Computed values

Calculations on NdH₂Br (R3̄m) with r2SCAN+rVV10 shifted to the HSE06 gap yield a n⊥c (λ = 589 nm) of 2.49 and a real part of the refractive index for E ∥ c at 589 nm of 2.23.

Calculations on YPt3Ge (P4mm) with r2SCAN yield a modulus of rigidity (G) of 53.0 GPa, a modulus of elasticity of 140 GPa, a lateral contraction ratio ν of 0.32, a calculated density of 13.3 g cm⁻³, a bulk modulus (K) of 132 GPa and an elastic anisotropy (universal index) of 0.66.